Relaxed structures from a DFT study of O on As's site at the As core of the 30° Shockley partial in BAs (F-43m)

They can include metastable forms and reference structures, such as a clean host or a free molecule. Learned potentials proposed many of the starting structures, and made any amorphous part.

The defect in the dipole's cell (As287B288O, charge -1), relaxed in r2SCAN:
576
Lattice="18.0959 -16.6167 0.8433 17.1672 16.6167 -0.6945 0 0 13.5337" pbc="T T T"
As 10.554 7.942 -0.266
B 12.526 8.63 -0.168
B 24.257 8.661 -0.212
B 14.551 3.09 -0.057
As 14.512 5.164 -0.113
As 20.396 5.181 -0.093
B 16.473 5.858 -0.092
B 22.335 5.884 -0.138
As 16.461 7.932 -0.105
As 22.319 7.95 -0.147
B 18.419 8.625 -0.1
As 12.546 10.715 -0.148
As 18.431 10.697 -0.078
B 14.524 11.395 -0.086
B 20.386 11.391 -0.095
As 18.503 2.412 -0.02
B 20.439 3.111 -0.047
As 14.575 13.472 -0.019
As 20.422 13.461 -0.039
B 16.552 14.165 0.004
B 12.67 0.319 0.073
B 18.584 0.34 0.064
B 22.653 -2.409 0.223
As 10.711 -0.412 0.164
B 10.913 -2.46 0.276
As 24.711 -5.858 0.38
B 9.009 -5.186 0.394
As 8.984 -3.1 0.409
As 26.688 -3.019 0.422
As 7.086 -5.903 0.501
B 26.683 -5.134 0.472
B 5.204 -2.473 0.62
As 5.414 -0.4 0.714
B 28.709 -2.375 0.774
B 3.458 0.332 0.778
As 34.783 -0.357 0.962
B 32.865 0.352 1.013
As 3.579 2.413 0.994
B 5.584 3.058 1.067
As 5.612 5.157 1.144
As 28.856 -0.294 1.154
B 29.114 3.188 1.294
As 29.137 5.238 1.321
B 7.585 5.845 1.319
B 25.249 5.92 1.441
As 25.237 7.97 1.446
B 9.566 8.655 1.39
As 9.62 2.343 1.514
As 27.18 2.525 1.486
As 11.554 5.157 1.5
As 23.319 5.198 1.54
As 13.513 7.938 1.54
As 21.43 2.421 1.645
B 11.585 3.074 1.572
B 23.356 3.13 1.582
As 17.463 5.17 1.609
B 13.52 5.857 1.56
B 19.411 5.863 1.599
As 19.394 7.931 1.587
B 15.48 8.626 1.583
B 21.34 8.623 1.558
As 15.495 10.703 1.607
As 21.341 10.684 1.58
B 17.46 11.393 1.624
B 21.527 0.349 1.728
As 15.562 2.406 1.657
B 17.509 3.1 1.657
As 17.504 13.468 1.684
B 19.464 14.161 1.674
B 17.758 -13.477 1.84
As 13.715 -0.366 1.779
As 19.593 -0.351 1.759
As 25.397 -0.294 1.753
B 15.653 0.335 1.752
As 15.798 -14.174 1.851
As 17.801 -11.405 1.904
B 19.765 -10.719 1.921
As 19.781 -8.643 1.948
B 15.865 -7.945 1.944
As 15.847 -5.878 1.933
B 17.794 -5.187 1.922
As 17.747 -3.116 1.872
B 13.827 -2.435 1.883
B 19.693 -2.423 1.869
B 9.768 0.288 1.872
B 13.914 -10.696 1.956
As 13.917 -8.634 1.974
B 21.746 -7.957 1.991
As 21.738 -5.877 1.974
B 11.941 -5.205 1.988
B 23.7 -5.176 2.036
As 11.905 -3.143 1.951
As 23.666 -3.095 1.965
B 25.619 -2.358 2.021
As 25.695 -8.67 2.14
B 10.016 -7.959 2.059
As 10.003 -5.901 2.06
As 27.678 -5.859 2.208
B 6.115 -5.25 2.226
B 8.043 -2.529 2.18
B 27.167 0.571 2.173
As 6.125 -3.202 2.275
B 29.665 -5.196 2.376
As 29.708 -3.114 2.449
B 31.713 -2.441 2.524
As 2.425 -0.363 2.47
B 0.493 0.345 2.524
B 6.258 0.321 2.477
As 8.053 -0.547 2.624
As 31.909 -0.355 2.691
B 30.031 0.351 2.774
As 6.537 2.378 2.788
As 30.082 2.456 2.926
B 28.165 5.933 3.031
B 8.567 3.024 3.105
B 26.206 3.29 3.138
As 8.573 5.131 3.063
As 26.205 5.295 3.13
As 10.552 7.947 3.119
B 10.55 5.848 3.155
B 22.339 5.872 3.245
As 22.319 7.934 3.236
B 12.526 8.634 3.218
B 24.263 8.623 3.173
As 12.544 10.721 3.239
As 12.621 2.394 3.306
As 24.323 2.46 3.278
B 14.569 3.099 3.329
B 20.444 3.105 3.335
As 14.522 5.172 3.271
As 20.398 5.174 3.29
B 16.478 5.862 3.292
As 16.462 7.934 3.279
B 18.417 8.623 3.283
As 18.426 10.695 3.306
B 14.521 11.398 3.302
B 20.377 11.383 3.288
As 20.407 13.455 3.342
B 18.601 0.339 3.441
B 24.358 0.368 3.391
As 18.507 2.41 3.361
As 14.567 13.475 3.372
B 16.543 14.166 3.394
As 18.714 -14.182 3.516
B 20.693 -13.49 3.538
As 16.664 -0.355 3.46
As 22.473 -0.338 3.459
B 12.775 0.324 3.476
B 14.851 -13.464 3.571
As 14.881 -11.396 3.627
As 20.74 -11.415 3.61
B 16.832 -10.709 3.607
As 16.842 -8.638 3.632
B 18.797 -7.95 3.636
As 18.782 -5.878 3.623
B 14.865 -5.19 3.624
B 20.737 -5.189 3.645
As 14.822 -3.121 3.577
As 20.691 -3.116 3.588
B 16.757 -2.426 3.551
B 22.639 -2.409 3.61
As 10.869 -0.386 3.552
B 22.718 -10.744 3.671
As 22.737 -8.653 3.696
As 10.998 -8.636 3.737
B 12.943 -7.948 3.679
As 12.926 -5.888 3.669
B 10.928 -2.469 3.65
B 24.708 -7.958 3.796
As 24.712 -5.859 3.762
B 9.048 -5.287 3.796
As 9.035 -3.258 3.797
As 26.702 -3.033 3.799
As 7.093 -5.942 3.885
B 26.689 -5.14 3.852
B 5.18 -2.469 3.993
B 27.23 0.567 3.998
B 28.738 -2.392 4.136
As 5.233 -0.37 4.118
B 3.348 0.345 4.202
As 34.766 -0.357 4.369
As 28.99 -0.317 4.415
B 32.84 0.35 4.422
As 3.549 2.428 4.387
B 5.552 3.107 4.463
As 5.596 5.183 4.54
B 29.133 3.199 4.645
As 27.213 2.517 4.717
As 29.142 5.246 4.695
B 7.58 5.85 4.705
B 9.565 8.659 4.776
As 9.64 2.353 4.89
As 11.561 5.162 4.881
As 23.316 5.195 4.934
B 13.526 5.861 4.943
B 25.248 5.916 4.857
As 13.516 7.939 4.924
As 25.239 7.961 4.855
B 21.34 8.619 4.939
As 25.523 -0.279 5.012
As 15.574 2.408 5.044
As 21.425 2.42 5.038
B 11.602 3.082 4.952
B 17.516 3.102 5.042
B 23.35 3.129 4.974
As 17.467 5.172 4.993
B 19.414 5.863 4.981
As 19.394 7.93 4.97
B 15.481 8.626 4.966
As 15.496 10.7 4.99
As 21.34 10.68 4.959
B 17.458 11.389 5.008
B 15.689 0.337 5.145
B 21.505 0.347 5.137
As 17.501 13.462 5.068
B 19.455 14.16 5.057
As 15.79 -14.174 5.242
B 17.752 -13.478 5.229
As 13.771 -0.364 5.175
As 19.579 -0.352 5.163
B 9.882 0.308 5.233
As 17.798 -11.405 5.289
B 13.918 -10.694 5.337
B 19.763 -10.717 5.306
As 19.78 -8.641 5.332
B 15.865 -7.945 5.329
As 15.847 -5.878 5.318
B 17.794 -5.188 5.307
As 11.92 -3.148 5.329
As 17.746 -3.117 5.259
As 23.678 -3.083 5.344
B 13.844 -2.437 5.266
B 19.69 -2.424 5.257
As 13.919 -8.634 5.359
B 21.747 -7.956 5.374
As 21.741 -5.873 5.356
B 11.95 -5.215 5.372
B 23.706 -5.169 5.417
B 25.644 -2.346 5.385
As 25.694 -8.666 5.524
B 10.027 -7.989 5.459
As 10.024 -5.951 5.46
B 8.064 -2.595 5.504
As 8.068 -0.568 5.511
As 27.675 -5.855 5.595
B 6.114 -5.256 5.597
As 6.121 -3.204 5.639
B 29.659 -5.188 5.766
As 29.696 -3.102 5.846
B 6.257 0.321 5.805
B 31.694 -2.434 5.918
As 2.383 -0.363 5.874
B 0.481 0.347 5.923
As 31.818 -0.341 6.108
B 29.864 0.385 6.197
As 6.54 2.381 6.152
As 30.034 2.469 6.317
As 8.574 5.13 6.442
B 28.173 5.913 6.424
B 8.574 3.022 6.481
B 26.267 3.119 6.512
As 26.24 5.203 6.511
B 10.552 5.847 6.536
As 10.553 7.945 6.501
B 22.334 5.877 6.63
As 22.317 7.939 6.62
B 12.528 8.633 6.599
B 24.258 8.643 6.554
As 12.546 10.717 6.62
B 24.508 0.381 6.74
As 12.627 2.397 6.689
As 18.503 2.411 6.749
As 24.345 2.442 6.654
B 14.574 3.101 6.713
B 20.439 3.109 6.722
As 14.524 5.174 6.655
As 20.395 5.177 6.675
B 16.48 5.863 6.677
As 16.463 7.935 6.663
B 18.419 8.624 6.667
As 18.427 10.695 6.689
B 14.523 11.397 6.683
B 20.38 11.384 6.668
As 20.411 13.455 6.72
As 22.552 -0.338 6.82
B 12.794 0.327 6.849
B 18.587 0.339 6.838
As 14.573 13.472 6.751
B 16.547 14.166 6.776
As 18.71 -14.179 6.905
B 20.682 -13.48 6.929
B 16.755 -2.427 6.939
As 10.898 -0.383 6.922
As 16.657 -0.355 6.861
B 14.83 -13.471 6.961
As 14.873 -11.399 7.014
As 20.735 -11.408 6.999
B 16.829 -10.712 6.994
As 16.841 -8.639 7.017
B 18.797 -7.951 7.021
As 18.784 -5.877 7.008
B 14.864 -5.192 7.012
B 20.741 -5.188 7.029
As 14.821 -3.123 6.966
As 20.698 -3.112 6.971
B 10.939 -2.466 7.017
B 22.652 -2.409 6.991
B 22.711 -10.729 7.063
As 10.997 -8.648 7.137
As 22.733 -8.646 7.085
B 12.941 -7.953 7.066
As 12.925 -5.891 7.058
As 24.71 -5.857 7.147
B 24.706 -7.955 7.181
B 9.051 -5.284 7.163
B 26.683 -5.133 7.239
As 9.046 -3.257 7.154
As 26.688 -3.018 7.189
As 7.093 -5.93 7.262
B 5.187 -2.473 7.364
B 28.71 -2.374 7.541
As 5.26 -0.374 7.485
B 3.363 0.342 7.574
As 34.778 -0.358 7.748
B 32.863 0.351 7.793
As 3.552 2.425 7.766
B 5.555 3.097 7.839
As 28.859 -0.294 7.922
As 5.597 5.177 7.92
B 29.115 3.188 8.065
As 29.137 5.238 8.095
B 7.58 5.845 8.086
B 25.25 5.92 8.212
As 25.237 7.971 8.22
B 9.565 8.655 8.158
As 9.641 2.349 8.267
As 27.18 2.525 8.255
B 11.596 3.082 8.333
As 11.56 5.161 8.264
As 23.319 5.198 8.309
B 13.524 5.861 8.326
As 13.515 7.94 8.308
B 21.342 8.625 8.323
As 21.346 10.687 8.34
As 8.063 -0.553 8.409
As 15.566 2.406 8.433
As 21.43 2.421 8.414
B 17.511 3.101 8.429
B 23.356 3.13 8.351
As 17.465 5.171 8.379
B 19.413 5.864 8.367
As 19.395 7.932 8.355
B 15.481 8.628 8.351
As 15.497 10.704 8.375
B 17.462 11.393 8.392
B 19.468 14.161 8.44
As 19.593 -0.351 8.532
As 25.397 -0.294 8.52
B 15.662 0.336 8.545
B 21.526 0.349 8.498
As 17.507 13.468 8.452
As 15.796 -14.174 8.624
B 17.755 -13.477 8.615
As 17.747 -3.116 8.643
B 19.693 -2.424 8.639
As 13.727 -0.366 8.58
B 9.872 0.297 8.566
As 17.8 -11.406 8.676
B 13.914 -10.697 8.727
B 19.764 -10.718 8.695
As 13.917 -8.634 8.747
As 19.78 -8.643 8.719
B 15.865 -7.946 8.715
As 15.847 -5.877 8.704
As 21.738 -5.877 8.744
B 17.795 -5.187 8.692
As 11.91 -3.141 8.711
As 23.665 -3.095 8.733
B 13.833 -2.435 8.652
B 21.746 -7.958 8.763
B 11.943 -5.205 8.756
B 23.7 -5.176 8.804
B 8.069 -2.534 8.831
B 25.619 -2.358 8.789
As 25.695 -8.669 8.907
B 10.017 -7.958 8.852
As 10.005 -5.9 8.86
B 27.167 0.572 8.94
As 27.678 -5.859 8.976
B 6.121 -5.247 8.975
As 6.142 -3.198 9.005
B 29.664 -5.196 9.144
As 29.707 -3.114 9.218
B 6.368 0.301 9.16
B 31.712 -2.442 9.295
As 2.435 -0.365 9.274
B 0.501 0.344 9.323
As 31.907 -0.356 9.466
B 30.03 0.349 9.546
As 6.551 2.365 9.517
As 30.083 2.454 9.696
As 8.573 5.122 9.825
B 28.164 5.937 9.807
B 8.554 3.01 9.854
B 26.206 3.292 9.907
As 26.205 5.298 9.901
B 10.545 5.839 9.918
As 10.551 7.941 9.886
B 24.266 8.644 9.941
As 24.324 2.461 10.046
As 14.515 5.165 10.039
B 22.341 5.881 10.013
As 16.462 7.933 10.046
As 22.323 7.946 10.003
B 12.524 8.631 9.985
As 12.543 10.718 10.007
B 20.388 11.391 10.05
As 12.599 2.383 10.075
As 18.508 2.412 10.132
B 14.556 3.092 10.099
B 20.445 3.108 10.104
As 20.401 5.179 10.058
B 16.474 5.86 10.061
B 18.42 8.626 10.05
As 18.433 10.698 10.072
B 14.521 11.397 10.07
As 14.57 13.474 10.141
As 20.428 13.46 10.099
As 16.661 -0.353 10.242
As 22.474 -0.337 10.227
B 18.601 0.34 10.218
B 24.359 0.369 10.158
B 16.548 14.165 10.164
As 18.717 -14.182 10.294
B 14.852 -13.465 10.343
B 20.697 -13.491 10.319
B 16.752 -2.425 10.323
As 10.735 -0.404 10.323
B 12.696 0.321 10.263
As 14.881 -11.396 10.397
As 20.741 -11.417 10.386
B 16.833 -10.709 10.378
As 16.843 -8.638 10.401
B 18.798 -7.95 10.406
As 12.921 -5.88 10.442
As 18.783 -5.878 10.393
B 14.862 -5.187 10.396
B 20.738 -5.189 10.414
As 14.814 -3.119 10.351
As 20.692 -3.116 10.357
B 10.921 -2.456 10.393
B 22.639 -2.408 10.378
B 22.721 -10.748 10.453
As 22.738 -8.656 10.472
As 10.995 -8.629 10.519
B 12.94 -7.942 10.45
As 24.712 -5.86 10.53
B 24.708 -7.959 10.565
As 7.093 -5.911 10.649
B 9.014 -5.186 10.576
B 26.688 -5.141 10.62
As 8.994 -3.098 10.557
As 26.702 -3.034 10.566
B 5.213 -2.477 10.733
B 27.229 0.567 10.765
B 28.736 -2.392 10.903
As 5.438 -0.412 10.865
B 3.487 0.328 10.977
As 34.77 -0.358 11.148
As 28.986 -0.318 11.183
B 32.842 0.349 11.198
As 3.587 2.413 11.155
B 5.594 3.053 11.234
As 5.615 5.152 11.315
B 29.133 3.197 11.412
As 27.212 2.517 11.484
As 29.143 5.243 11.463
B 7.588 5.843 11.472
B 9.565 8.656 11.543
As 11.527 5.124 11.647
B 25.247 5.926 11.624
As 25.235 7.977 11.623
As 9.534 2.261 11.652
B 11.547 3.014 11.717
B 23.351 3.134 11.741
As 23.317 5.202 11.701
B 13.506 5.836 11.709
B 19.416 5.87 11.748
As 13.505 7.925 11.69
As 19.401 7.943 11.737
B 15.476 8.617 11.733
B 21.353 8.643 11.706
As 21.361 10.717 11.726
As 25.523 -0.28 11.779
As 15.563 2.407 11.812
As 21.427 2.422 11.805
B 17.511 3.102 11.809
As 17.466 5.174 11.76
As 15.496 10.696 11.757
B 17.463 11.388 11.774
As 17.514 13.463 11.833
B 19.48 14.158 11.821
As 13.71 -0.362 11.949
As 19.584 -0.351 11.931
B 15.653 0.337 11.917
B 21.509 0.349 11.904
As 15.793 -14.175 12.012
B 17.756 -13.479 12.001
As 17.745 -3.116 12.026
B 13.819 -2.432 12.036
B 19.69 -2.423 12.024
B 9.506 0.12 12.021
As 17.801 -11.406 12.059
B 13.917 -10.692 12.105
B 19.766 -10.719 12.077
As 13.919 -8.631 12.127
As 19.782 -8.642 12.101
B 21.748 -7.956 12.144
B 15.865 -7.944 12.097
As 15.847 -5.876 12.086
As 21.742 -5.874 12.125
B 11.935 -5.194 12.14
B 17.794 -5.187 12.074
As 11.889 -3.129 12.099
As 23.679 -3.084 12.111
B 10.012 -7.947 12.228
As 9.995 -5.884 12.231
B 23.707 -5.17 12.184
B 25.644 -2.346 12.152
As 25.696 -8.671 12.291
B 8.056 -2.219 12.284
O 8.065 -0.607 12.286
As 27.675 -5.857 12.362
B 6.15 -5.199 12.365
As 6.157 -3.115 12.408
B 29.658 -5.19 12.533
B 6.641 0.131 12.545
As 29.695 -3.104 12.612
As 2.453 -0.368 12.63
B 31.694 -2.434 12.684
B 0.525 0.344 12.683
As 31.813 -0.342 12.874
As 6.626 2.296 12.92
B 29.86 0.384 12.963
As 30.033 2.467 13.083
As 8.58 5.131 13.211
B 28.171 5.917 13.182
B 8.579 3.032 13.259
B 26.267 3.12 13.277
As 26.24 5.205 13.274
B 10.549 5.843 13.304
As 24.346 2.442 13.42
B 24.509 0.381 13.506
As 12.589 2.383 13.454
As 16.652 -0.354 13.617
As 22.555 -0.338 13.586
As 18.727 -14.182 13.669
B 14.829 -13.471 13.727
B 20.705 -13.491 13.693
As 14.812 -3.121 13.73
As 20.699 -3.111 13.736
B 16.749 -2.426 13.703
As 14.873 -11.399 13.779
As 20.745 -11.417 13.764
B 16.829 -10.711 13.759
B 22.722 -10.743 13.828
As 16.841 -8.639 13.783
B 18.798 -7.95 13.787
B 12.938 -7.948 13.829
As 12.919 -5.884 13.82
As 18.785 -5.877 13.774
B 14.86 -5.19 13.776
B 20.742 -5.187 13.795
As 22.738 -8.654 13.85
As 10.994 -8.642 13.891
B 24.708 -7.958 13.947
